DFT-r2SCAN run on BaMg3Zn2 (P6/mmm, #191) finished: mean Bader charge on barium atoms = 1.10 e, mean Bader charge on magnesium atoms = 1.07 e, mean Bader charge on zinc atoms = -2.15 e
DFT-r2SCAN run on CaHfRu6B4 (Pmmm, #47) finished: mean Bader charge on calcium atoms = 1.35 e, mean Bader charge on hafnium atoms = 1.72 e, mean Bader charge on ruthenium atoms = -0.33 e, mean Bader charge on boron atoms = -0.27 e
r2SCAN+rVV10 run on KGdS2 (R-3m) finished: mean Bader charge on potassium atoms = 0.80 e, mean Bader charge on gadolinium atoms = 1.94 e, mean Bader charge on sulfur atoms = -1.37 e
DFT-r2SCAN run on BiCu6Se6 (Pnma, #62) finished: mean Bader charge on bismuth atoms = 1.06 e, mean Bader charge on copper atoms = 0.41 e, mean Bader charge on selenium atoms = -0.59 e
DFT-r2SCAN run on Heusler CeAg2In finished: mean Bader charge on cerium atoms = 1.44 e, mean Bader charge on silver atoms = -0.65 e, mean Bader charge on indium atoms = -0.15 e
DFT-r2SCAN run on ZrNbC2 (P4/mmm, #123) finished: mean Bader charge on zirconium atoms = 1.99 e, mean Bader charge on niobium atoms = 1.84 e, mean Bader charge on carbon atoms = -1.91 e
DFT-r2SCAN run on SrMgAl2Ge2 (P-3m1, #164) finished: mean Bader charge on strontium atoms = 1.37 e, mean Bader charge on magnesium atoms = 1.48 e, mean Bader charge on aluminum atoms = 0.71 e, mean Bader charge on germanium atoms = -2.14 e
DFT-r2SCAN run on MgAg7Ga2Sn2 (Cmmm, #65) finished: mean Bader charge on magnesium atoms = 1.58 e, mean Bader charge on silver atoms = -0.29 e, mean Bader charge on gallium atoms = 0.08 e, mean Bader charge on tin atoms = 0.15 e